DFT results

TaSi2 [P6222], free-standing 0.66 nm thick (0001) film, 3 atomic layers / PBEsol on rescaled r²SCAN geometries (remark: this method missed its lab check on elements' work functions) / Φ: 4.28 eV